DFT results

Within MACE-MPA-0 (machine-learned potential), indium gallium aluminum antimonide (InGa<sub>4</sub>AlSb<sub>6</sub>) [#156] is found to have a G<sub>H</sub> of 23.59 GPa, a VRH Young's modulus of 60.70 GPa, a second-order elastic constant C<sub>11</sub> of 85.04 GPa, a second-order elastic constant C<sub>12</sub> of 31.14 GPa, a second-order elastic constant C<sub>13</sub> of 25.55 GPa and a second-order elastic constant C<sub>33</sub> of 92.46 GPa.

Sr2CuO2F2 [I4/mmm] was studied in WC, where its volume per atom equals 14.1 A^3/atom.

iron tantalum fluoride (FeTaF<sub>6</sub>) [#225] was studied in r2SCAN meta-GGA, where its crystallographic density D<sub>x</sub> equals 4.500 g/cm^3, its avg. NN distance r<sub>NN</sub> equals 1.973 angstrom, its unit cell dimension a equals 8.030 angstrom and its average Ta-site bond length (6 nearest neighbors) equals 1.962 angstrom.

Within HSE06+D3(BJ), ScSbSe<sub>3</sub> [#11] (-2% strain applied along the [100] axis) is found to have a calculated band gap of 1.01 eV.